First-principles data

At the r²SCAN on r²SCAN+rVV10 geometries level, a surface W atom (bonded to H, O and 10 W; 1.2 Å below the adsorbate-free surface's top heavy atom) beside reacted EtSH (split into C2H5S (on W) and H (on W)) on W(110), with half a layer of O in threefold hollows (2×1) (coverage 0.88 per nm²) (remark: other products may be lower) shows a Bader charge of W (ground state) of 0.50 e and a Bader charge of W (with the core hole, counting its charge) of -0.07 e.